Relaxed structures from a DFT study of N on O's site near the interface of Al2O3 on GaN(0001)

They can include metastable forms and reference structures, such as a clean host or a free molecule. Learned potentials proposed many of the starting structures, and made any amorphous part.

A periodic cell (Al104Ga150H8N151O157, net moment 1 μB), relaxed in HSE06:
570
Lattice="11.037 11.47 0 -11.92 11.47 0 -0.3313 -0.3754 23.6772" pbc="T T T"
N -3.619 5.505 0.045
N 0.796 10.096 0.04
N -4.06 16.968 0.044
N 0.346 21.559 0.042
N 2.519 4.003 0.091
N -0.526 4.793 0.126
N -3.184 13.928 0.117
N 8.301 13.932 0.122
N 2.087 15.483 0.065
N -0.965 16.255 0.121
N 0.331 1.689 0.203
N 4.748 6.268 0.159
N -4.517 8.559 0.152
N 6.959 8.559 0.158
N -7.58 9.368 0.181
N 3.904 9.371 0.191
N -5.386 11.644 0.234
N 6.098 11.647 0.244
N -0.103 13.163 0.193
N 4.305 17.743 0.182
N 1.684 7.065 0.255
N -1.431 7.839 0.286
N -2.322 10.895 0.277
N 9.15 10.892 0.291
N 1.238 18.537 0.258
N -1.88 19.304 0.3
Ga -8.939 10.627 0.743
Ga 2.547 10.635 0.745
Ga -6.769 12.954 0.672
Ga 4.722 12.961 0.68
Ga -9.768 13.663 0.712
Ga 1.72 13.674 0.696
Ga -4.572 15.21 0.674
Ga 6.915 15.214 0.679
Ga -7.612 15.944 0.748
Ga -1.004 3.016 0.777
Ga 1.221 5.247 0.805
Ga -1.903 6.011 0.801
Ga -4.923 6.756 0.775
Ga 3.483 7.575 0.816
Ga 0.344 8.362 0.83
Ga -5.816 9.829 0.822
Ga 5.667 9.833 0.833
Ga -0.512 11.343 0.796
Ga -3.624 12.201 0.848
Ga -1.445 14.481 0.768
Ga 3.869 15.943 0.752
Ga 0.785 16.714 0.795
Ga -2.343 17.473 0.801
Ga -5.368 18.223 0.77
Ga 3.035 19.05 0.821
Ga -0.104 19.829 0.838
Ga -0.96 22.809 0.805
Ga -2.793 9.088 0.876
Ga 8.681 9.087 0.891
Ga 7.859 12.207 0.862
N 2.108 2.202 2.681
N -0.978 2.975 2.73
N 4.304 4.492 2.712
N 1.225 5.264 2.747
N -4.948 6.789 2.734
N 6.528 6.789 2.732
N -8.942 10.623 2.709
N 2.543 10.626 2.709
N -0.523 11.377 2.736
N 10.95 11.376 2.748
N -6.74 12.914 2.663
N 4.746 12.915 2.671
N 1.674 13.676 2.67
N -1.417 14.445 2.718
N -4.528 15.201 2.674
N 6.956 15.201 2.682
N 3.866 15.962 2.715
N 0.788 16.735 2.74
N -1.867 6.017 2.752
N 3.437 7.564 2.755
N 0.354 8.333 2.766
N -2.755 9.092 2.8
N 8.72 9.094 2.815
N -5.834 9.856 2.759
N 5.648 9.857 2.769
N -3.633 12.163 2.774
N 7.846 12.164 2.789
N -2.309 17.487 2.752
N 2.993 19.036 2.758
N -0.091 19.803 2.773
Ga -8.492 12.406 3.344
Ga 2.993 12.409 3.344
Ga -6.284 14.687 3.329
Ga 5.199 14.688 3.336
Ga 0.35 1.698 3.367
Ga 2.547 3.977 3.361
Ga -0.539 4.751 3.391
Ga -3.638 5.5 3.362
Ga 4.761 6.273 3.358
Ga 1.673 7.045 3.393
Ga -1.42 7.804 3.385
Ga -4.522 8.57 3.398
Ga 6.953 8.569 3.411
Ga -7.613 9.36 3.371
Ga 3.869 9.358 3.374
Ga 0.798 10.114 3.397
Ga -2.298 10.884 3.388
Ga 9.177 10.886 3.409
Ga -5.415 11.656 3.361
Ga 6.066 11.656 3.376
Ga -0.084 13.17 3.352
Ga -3.194 13.957 3.361
Ga 8.284 13.956 3.381
Ga 2.108 15.449 3.359
Ga -0.977 16.222 3.381
Ga -4.081 16.971 3.357
Ga 4.32 17.746 3.356
Ga 1.229 18.516 3.393
Ga -1.864 19.275 3.392
Ga 0.351 21.584 3.407
N 0.345 1.689 5.326
N 2.539 3.978 5.321
N -0.538 4.743 5.345
N -3.63 5.511 5.315
N 4.758 6.284 5.313
N 1.663 7.037 5.341
N -1.416 7.802 5.335
N -4.511 8.584 5.34
N -7.615 9.356 5.321
N 3.868 9.351 5.327
N 0.789 10.101 5.339
N -2.289 10.876 5.333
N -5.402 11.65 5.31
N 6.075 11.646 5.327
N -8.499 12.404 5.304
N 2.986 12.402 5.305
N -0.088 13.161 5.31
N -3.177 13.94 5.316
N 8.296 13.934 5.34
N -6.278 14.691 5.291
N 5.202 14.69 5.299
N 2.101 15.452 5.319
N -0.974 16.22 5.333
N -4.071 16.985 5.31
N 4.317 17.758 5.311
N 1.222 18.512 5.341
N -1.859 19.277 5.343
N 6.964 8.584 5.355
N 9.182 10.879 5.359
N 0.339 21.576 5.351
Ga 4.313 4.494 5.927
Ga -4.947 6.792 5.946
Ga -5.844 9.864 5.946
Ga -3.626 12.148 5.94
Ga -6.736 12.914 5.942
Ga -4.513 15.204 5.942
Ga 3.877 15.968 5.926
Ga 2.991 19.036 5.949
Ga -0.091 -0.086 6.004
Ga 2.101 2.198 5.979
Ga -0.972 2.958 5.989
Ga 1.223 5.253 5.987
Ga -1.868 6.02 5.966
Ga 6.529 6.79 5.952
Ga 3.432 7.561 5.952
Ga 0.343 8.318 5.98
Ga -2.732 9.088 5.964
Ga 8.742 9.087 5.981
Ga 5.632 9.865 5.972
Ga -8.936 10.629 5.975
Ga 2.547 10.623 5.975
Ga -0.525 11.382 5.979
Ga 7.841 12.145 5.978
Ga 4.747 12.913 5.956
Ga 1.668 13.668 5.969
Ga -1.406 14.433 5.962
Ga 6.963 15.204 5.959
Ga 0.785 16.729 5.982
Ga -2.308 17.491 5.96
Ga -0.098 19.789 5.989
N 2.092 2.196 7.943
N -4.069 3.734 7.912
N 4.311 4.499 7.874
N -1.873 6.014 7.918
N -4.936 6.809 7.89
N 6.539 6.804 7.897
N -8.051 7.574 7.899
N 3.423 7.56 7.9
N 0.342 8.31 7.931
N -2.712 9.086 7.913
N -5.845 9.873 7.89
N 5.628 9.872 7.923
N -8.949 10.63 7.924
N 2.537 10.617 7.924
N -0.509 11.368 7.932
N -3.614 12.134 7.888
N 7.838 12.128 7.936
N -6.747 12.911 7.889
N 4.736 12.913 7.906
N 1.664 13.665 7.931
N -1.391 14.423 7.92
N -4.501 15.203 7.892
N 3.878 15.979 7.871
N -2.308 17.487 7.91
N -0.095 19.781 7.944
N -3.16 20.553 7.933
N -0.963 2.942 7.952
N 1.213 5.247 7.957
N -11.999 11.372 7.964
N 0.78 16.729 7.953
Ga -2.747 2.443 8.546
Ga -6.707 6.301 8.486
Ga 4.765 6.289 8.49
Ga -4.497 8.611 8.503
Ga 6.974 8.605 8.526
Ga -7.614 9.368 8.53
Ga -5.393 11.663 8.517
Ga -3.169 13.914 8.51
Ga -6.28 14.694 8.492
Ga 5.189 14.696 8.513
Ga 2.134 15.448 8.532
Ga -4.071 16.992 8.546
Ga 0.349 1.665 8.646
Ga 2.568 3.973 8.553
Ga -0.577 4.741 8.584
Ga -3.639 5.526 8.559
Ga 1.667 7.047 8.561
Ga -1.415 7.783 8.578
Ga 3.858 9.344 8.552
Ga -10.688 10.08 8.619
Ga 0.792 10.077 8.606
Ga -2.276 10.873 8.559
Ga 9.188 10.871 8.59
Ga 6.057 11.66 8.589
Ga -8.502 12.401 8.586
Ga 2.986 12.389 8.581
Ga -0.089 13.134 8.602
Ga -1.009 16.216 8.568
Ga 1.238 18.525 8.571
Ga -1.854 19.253 8.586
N -6.693 6.328 10.409
N 4.784 6.296 10.414
N -4.482 8.665 10.434
N -3.148 13.913 10.443
N -6.268 14.701 10.422
N 5.18 14.714 10.446
N -2.75 2.442 10.482
N 2.601 3.974 10.519
N -3.673 5.532 10.523
N 1.664 7.02 10.527
N -1.416 7.749 10.534
N 6.985 8.642 10.461
N 3.839 9.336 10.491
N -7.624 9.394 10.47
N -2.243 10.881 10.504
N 9.207 10.873 10.54
N -5.394 11.705 10.451
N -8.522 12.408 10.549
N 2.958 12.378 10.539
N 2.167 15.448 10.492
N -1.032 16.213 10.544
N -4.09 16.989 10.508
N -1.848 19.216 10.538
N -0.611 4.736 10.559
N -10.673 10.017 10.586
N 0.804 10.014 10.572
N 6.012 11.698 10.555
N -0.091 13.1 10.59
N 1.264 18.499 10.556
N 0.347 1.632 10.656
Ga -4.091 3.716 11.043
Ga 1.218 5.217 11.009
Ga -5.834 9.927 11.033
Ga -4.493 15.17 11.001
Ga 0.792 16.685 10.998
Ga -1.018 2.923 11.148
Ga 6.515 6.84 11.065
Ga -4.966 6.881 11.079
Ga 3.447 7.537 11.107
Ga -7.983 7.605 11.068
Ga -2.699 9.114 11.08
Ga 5.614 9.876 11.09
Ga -3.615 12.136 11.145
Ga -6.736 12.947 11.103
Ga -1.421 14.397 11.116
Ga -7.527 16.005 11.071
Ga 3.938 16.037 11.071
Ga -3.153 20.56 11.103
Ga 2.121 2.225 11.246
Ga 0.331 8.235 11.239
Ga -8.941 10.622 11.22
Ga 2.542 10.591 11.21
Ga 7.824 12.129 11.182
Ga 4.672 13 11.208
Ga 1.68 13.677 11.152
Ga -0.101 19.7 11.25
Ga -1.952 6.021 11.272
Ga -11.996 11.258 11.305
Ga -0.499 11.275 11.282
Ga -2.374 17.483 11.275
H -3.553 12.103 12.686
H 7.864 12.096 12.721
O 1.073 5.07 12.844
O 6.582 7.273 12.847
O -4.891 7.451 12.831
O -6.122 10.079 12.842
O -4.487 14.77 12.828
O 0.674 16.481 12.829
N 3.86 7.205 12.907
O -7.574 7.581 12.866
O -2.381 9.003 12.915
O 5.324 9.837 12.905
O -6.919 13.178 12.936
O 6.857 14.844 12.867
O -7.061 16.054 12.903
O 4.359 16.315 12.91
O -2.871 20.386 12.929
O 4.225 13.541 12.975
O 1.414 13.875 12.984
O 1.848 2.548 13.096
O -1.12 3.024 13.081
O -2.462 6.17 13.13
O -0.219 10.754 13.089
O 2.593 10.799 13.103
O -8.93 10.895 13.108
O -1.454 14.455 13.067
O -2.858 17.57 13.141
O -0.223 19.296 13.148
O -0.705 22.149 13.099
O 0.238 7.897 13.161
Al -6.143 14.643 13.593
Al -3.326 7.723 13.657
Al -3.789 19.085 13.678
Al 0.439 3.652 13.79
Al 5.267 8.184 13.844
Al -6.18 8.487 13.794
Al 5.175 14.846 13.755
Al 0.156 15.012 13.767
Al -2.79 2.903 13.909
Al 0.835 6.42 13.946
Al -7.264 11.067 13.87
Al -3.089 14.358 13.857
Al 3.63 17.619 13.885
Al 0.412 17.835 13.926
Al 4.184 10.718 13.966
Al 4.004 5.708 14.106
Al -0.888 9.257 14.058
Al -1.368 20.633 14.075
Al -10.366 11.094 14.309
Al 1.154 11.189 14.31
Al 2.562 13.841 14.368
O 8.217 12.783 14.742
Al -9.201 13.999 14.664
O 2.024 17.684 14.709
O -0.322 5.282 14.821
O -4.489 8.674 14.848
O -3.259 12.827 14.771
Al -2.171 5.769 14.912
O 2.357 6.228 14.853
O 6.93 8.538 14.864
O -7.205 9.54 14.927
O -0.693 16.716 14.854
Al -2.545 17.188 14.931
O 4.22 9.271 15.002
O 5.084 11.874 14.951
O 3.738 15.089 14.996
O -8.037 15.375 15.037
O 5.095 6.678 15.13
O -6.408 6.952 15.064
O -1.837 7.65 15.107
O -6.355 11.961 15.078
O -2.295 19.083 15.108
O 0.417 0.744 15.19
O -2.505 4.038 15.184
O 0.727 9.681 15.24
O 9.41 10.212 15.199
O -2.006 10.295 15.225
O 2.613 12.226 15.204
O -0.004 12.288 15.193
O -8.85 12.351 15.244
O 6.253 14.424 15.2
O -5.371 14.481 15.216
O -2.971 15.479 15.158
O 0.248 21.039 15.226
O 1.04 14.603 15.284
O 1.19 3.183 15.408
Al 9.69 11.928 15.365
Al -1.746 12.023 15.399
Al 6.57 12.601 15.549
O -3.985 5.951 15.644
Al -4.877 12.674 15.62
O -4.342 17.413 15.693
Al 7.926 9.597 15.916
Al -3.48 9.666 15.945
Al -4.963 7.37 16.111
Al 6.479 7.261 16.162
Al -4.023 4.222 16.294
Al -4.477 15.701 16.27
Al 2.075 18.029 16.44
O 7.24 11.064 16.526
Al 4.042 12.295 16.467
Al -7.406 12.364 16.509
Al -0.224 4.994 16.617
Al 2.323 6.483 16.598
Al -7.361 9.242 16.613
O -4.194 11.116 16.572
Al 0.265 13.54 16.607
Al -0.504 16.671 16.647
Al 0.562 1.925 16.656
Al 4.026 9.104 16.705
Al 3.875 15.433 16.722
O -8.796 8.259 16.803
O -1.551 13.06 16.809
Al -7.584 15.534 16.761
O 0.353 18.2 16.764
O -1.183 1.378 16.851
O 2.499 8.215 16.908
Al 0.968 9.21 16.909
Al 0.508 20.373 16.854
O -1.797 5.817 16.95
Al -1.843 7.607 17.033
O -2.128 17.308 16.971
Al -2.35 19.081 17.031
O 0.684 6.369 17.057
O -3.487 8.293 17.075
O 7.928 8.265 17.098
O 5.69 12.87 17.151
O -5.734 12.957 17.235
O -6.119 8.128 17.342
O 3.38 13.834 17.287
O -8.085 13.91 17.262
O 5.29 8.009 17.373
O -0.702 8.919 17.437
O 3.956 10.734 17.436
O -5.992 16.035 17.396
O 5.463 15.981 17.357
O 2.756 16.707 17.383
O -1.2 20.363 17.434
O -0.131 3.496 17.541
O 3.225 5.268 17.502
O -7.482 10.805 17.471
O -0.245 15.162 17.48
O -2.994 3.807 17.778
O -3.414 15.313 17.753
Al -1.906 2.46 18.022
Al 6.703 11.825 18.043
Al -2.412 13.93 18.031
Al -4.778 11.833 18.086
O -10.401 12.855 18.097
O 1.062 12.922 18.148
O -9.961 9.795 18.444
O 1.554 9.915 18.496
Al -2.43 5.355 18.694
O 8.04 12.649 18.741
Al -2.851 16.831 18.703
O -3.419 12.647 18.757
Al -8.652 13.799 18.944
O -1.776 7.222 18.984
Al -6.413 7.71 19.042
Al 2.885 13.809 18.981
O -2.252 18.669 19.013
Al 5.058 7.676 19.098
Al -1.201 9.329 19.118
Al -1.646 20.8 19.106
O 5.897 10.796 19.229
Al -10.386 11.416 19.168
Al 1.09 11.5 19.226
Al -6.033 16.113 19.235
Al 5.446 16.122 19.181
O 2.098 3.675 19.346
Al 4.079 10.661 19.347
O -5.569 10.8 19.264
O -0.631 11.052 19.308
Al -0.097 14.958 19.344
O -1.079 22.506 19.299
Al 0.274 3.467 19.414
Al 2.915 5.32 19.411
O -6.835 6.033 19.379
O -7.743 8.827 19.44
O 3.734 8.825 19.416
O -2.789 10.131 19.375
O 8.679 10.124 19.381
Al -7.39 10.665 19.363
O 1.735 15.169 19.39
O -1.207 16.432 19.45
Al 2.483 16.824 19.369
O 1.198 18.122 19.426
O -0.938 2.184 19.528
O -0.797 4.956 19.472
O 4.647 6.016 19.492
O 1.682 6.658 19.513
O -1.36 13.711 19.459
O -8.543 12.077 19.583
O 2.96 12.091 19.601
Al 1.482 19.924 19.65
O -3.954 5.214 19.704
Al 1.932 8.466 19.652
Al -2.047 12.001 19.69
Al 9.399 11.969 19.682
O -7.139 14.75 19.678
O 4.389 14.752 19.676
O -4.377 16.662 19.72
Al -0.193 6.668 19.792
Al -0.67 18.145 19.838
O -4.995 8.107 19.943
Al -4.361 9.69 19.872
Al 7.101 9.703 19.876
O 6.487 8.112 19.952
O 0.11 8.517 20.067
O -0.358 19.973 20.094
O -10.343 11.169 21.122
O 1.134 11.223 21.146
O 0.525 3.626 21.326
O 3.039 5.115 21.32
O -7.516 10.632 21.324
O 3.974 10.631 21.32
O -5.196 13.567 21.347
O 0.099 15.098 21.298
O 2.602 16.645 21.302
O -2.595 12.118 21.414
O 8.864 12.1 21.419
O 6.294 13.577 21.363
O -0.695 6.332 21.549
O -9.455 8.64 21.47
O 2.032 8.684 21.47
O -6.113 16.236 21.534
O 5.356 16.263 21.542
O -2.523 3.869 21.594
O -4.231 9.761 21.64
O 7.227 9.769 21.646
O -8.53 13.747 21.56
O 2.978 13.77 21.553
Al -6.695 14.409 21.56
Al 4.805 14.429 21.562
O -2.959 15.323 21.592
O -1.157 17.785 21.568
Al -3.883 5.139 21.654
O -3.458 6.929 21.726
O 4.818 7.654 21.749
O -1.443 9.275 21.741
Al -8.776 11.924 21.676
Al 2.73 11.941 21.681
Al -4.317 16.6 21.659
O -3.913 18.394 21.736
O -6.652 7.65 21.751
Al 0.477 9.616 21.77
Al 1.801 15.131 21.841
O -1.904 20.735 21.764
Al 0.022 21.059 21.77
Al 2.223 3.631 21.882
Al -0.879 4.537 21.917
Al -4.851 8.073 21.891
Al 6.623 8.078 21.897
Al -3.586 13.612 21.912
Al 7.906 13.613 21.912
Al -1.311 15.981 21.91
Al 4.477 5.897 21.966
Al -7.827 9.006 21.998
Al 3.657 9.019 22.014
Al 4.034 17.38 22.002
Al -1.847 7.534 22.136
Al -2.71 10.486 22.135
Al 8.754 10.48 22.149
Al -2.306 18.999 22.153
H -0.024 1.295 22.862
H 1.346 6.712 22.915
H -5.683 11.239 22.892
H 5.807 11.241 22.902
H -0.454 12.768 22.852
H 0.906 18.193 22.917
N -8.838 11.981 23.656
N 2.656 11.99 23.655
N -6.667 14.335 23.654
N 4.821 14.343 23.662
